Simulation summary

| Compound | System | Method | Remark | Result |
|---|---|---|---|---|
| silicon (100) surface in the 2×1 reconstruction with one fluorine atom at each end of every dimer | etch step (*O)(*Si)(*SiF)SiF + HF(g) → (*Si)(*SiF)SiF2···*OH (HF adding across the Si-O back bond; O inserted in one of its back bonds), 1.18 nm² surface cell | transition-state theory on RPBE//r2SCAN+rVV10 | r2SCAN+rVV10 missed its lab check on barriers | log10 of the rate of crossing the barrier in s⁻¹ (from the gas at 1 Torr, per free site, 25 °C) -15.8; log10 of the rate of crossing the barrier in s⁻¹ (from the gas at 1 Torr, per free site, 250 °C) -7.9; log10 of the rate of crossing the barrier in s⁻¹ (from the gas at 1 Torr, per free site, 600 °C) -3.6 |
| initially bare Si0.5Ge0.5(100), with buckled dimers (p(2×2)), after adsorbing 0.8 HF per nm² | reaction HF(g) → HF(surface, split or whole), 1.23 nm² cell | r2SCAN+rVV10 | this method missed its lab check on metals; one random arrangement of the alloy | mean reaction energy (from zero up to this coverage) -2.62 eV |